[r²SCAN+U] nickel(II) tungstate [P2₁2₁2]: density = 7.88 g/cm³
[r²SCAN+U] Co2 Ge1 O5 [C2/c]: density = 6.37 g/cm³, energy above competing phases = 50 meV/atom
[r²SCAN+rVV10] rubidium silver molybdenum sulfide RbAgMoS₄ [I4̄]: bulk modulus = 21 GPa
[r²SCAN0] F12 H2 Li1 Na1 Ti2 [P1]: net moment = 0.00 μB per atom
[r²SCAN+rVV10] HgBeTe2 [Pna21], (120) surface: surface energy = 0.35 J/m²
[the RPA on formation and cohesion (on r²SCAN's orbitals)] magnesium aluminum oxide spinel: cohesive energy by the RPA = 5.88 eV per atom, formation energy by the RPA = -3.36 eV per atom [expt.: cohesive energy 6.101 eV per atom, formation enthalpy -552.8 kcal/mol, or -3.425 eV/atom (spinel, 298 K)]
[DFT (r2SCAN)] La3Zr5Ta2 [P21/m] (remark: the magnetic order is undecided): largest atomic moment = 0.17 μB, magnetisation = 0.00 T, size of the spin polarisation at Fermi level = 4 %, lead of parallel spins over the best other order = 0.0 meV per magnetic atom
[r²SCAN+U] manganese chromium oxide MnCr₂O₆ [P4₂/mnm]: density = 5.00 g/cm³, energy above competing phases = 15 meV/atom, states at Fermi level = 0.09 per eV per atom
[r²SCAN+rVV10] As2 Se1 Te2 [R3̄m]: shear modulus = 23 GPa, Young's modulus = 57 GPa
[HSE06 fit to orders] CGT [R3̄], transition: Curie: Curie-Weiss temperature by the fit to orders in HSE06 = 223 K
[r²SCAN+rVV10] SrLaPt intermetallic [Pmmn]: volume = 36.6 Å³ per atom
[r²SCAN+rVV10] P4 Sb2 Zn3 [P2₁/c], treated as non-magnetic: density = 4.54 g/cm³, cohesive energy = 2.95 eV/atom